| formula | space group | case | method | work function [eV] |
|---|---|---|---|---|
| VRe4B3 | I4/mcm | (001) surface | DFT (r2SCAN) | 5.11 |
| IrNi(1 0 0) | Pnma | - | DFT (r2SCAN) | 5.18 |
| Ta3U(1 1 0) | Fm-3m | - | r²SCAN+rVV10 | 4.17 |
| HfBe2 | P6/mmm | (11-22) surface | DFT (r2SCAN) | 3.96 |
| antiperovskite InNi3N(2 1 0) | - | nonmagnetic calculation | r²SCAN+rVV10 | 4.70 |
| Pt2CsSi2(0 0 1) | I4/mmm | - | DFT (r2SCAN) | 0.84 |
| Zn4Cu2LaCa3Sr2Si6(1 0 -1) | C2/m | - | DFT (r2SCAN) | 3.61 |
| IrCaSi(0 0 1) | P4/nmm | - | DFT (r2SCAN) | 2.47 |
| ZrAl2Si | I4/mmm | (110) surface | DFT (r2SCAN) | 3.96 |
| Ti5Al2N3(01-12) | R-3m | - | DFT (r2SCAN) | 3.76 |
| SnPd5Sc(1 0 1) | P4/mmm | - | DFT (r2SCAN) | 4.44 |
| Co4ZrMg(1 0 0) | F-43m | - | DFT (r2SCAN) | 3.98 |
| CoMnC(3 1 -1) | P2_1/c | - | DFT (r2SCAN) | 4.25 |
| Ni6Si2B(10-10) | P-62m | nonmagnetic calculation | DFT (r2SCAN) | 5.02 |
| CoFeMn(0 0 1) | P2_1/m | - | DFT (r2SCAN) | 3.95 |
| ReV2(10-12) | P-3m1 | - | DFT (r2SCAN) | 3.77 |
| BiCdPtPd(0 1 0) | Cmcm | - | DFT (r2SCAN) | 4.28 |
| Sc2PaCsAs2Te2(0001) | R-3m | - | DFT (r2SCAN) | 1.53 |
| Ga2Hf6Lu4N5(2 0 -5) | C2/m | - | DFT-PBEsol | 3.49 |
| Bi2Ru(1 0 1) | Pnnm | - | r²SCAN+rVV10 | 4.46 |
| AlCo4Mn3(1 0 5) | I4/mmm | - | DFT (r2SCAN) | 4.05 |
| CdHgCuTe3(0 0 1) | C2/m | - | r²SCAN+rVV10 | 6.11 |
| BaAc2GeSe2 | Pmma | (013) surface | r²SCAN+rVV10 | 2.97 |
| HfGeSi | Cmcm | (001) surface | DFT (r2SCAN) | 4.37 |
| La5NSe4(3 1 0) | I4/m | - | DFT (r2SCAN) | 2.24 |
| Ir2Ru2Si3P(1 0 0) | P2_1/c | - | DFT (r2SCAN) | 4.79 |
| AuNbTaN(0 0 1) | Cmcm | - | DFT (r2SCAN) | 4.04 |
| Nb3Te2 | I4/mmm | (001) surface | r²SCAN+rVV10 | 3.90 |
| Ta3Nb4N8 | P-6m2 | (0001) surface | DFT (r2SCAN) | 6.44 |
| NbTi5N4(1 3 0) | Pmmm | - | DFT (r2SCAN) | 3.17 |
| Cu2Te3(1 1 2) | C2/m | - | r²SCAN+rVV10 | 5.00 |
| Cr2SbO6(1 0 1) | P4_2/mnm | - | DFT (r2SCAN) | 5.83 |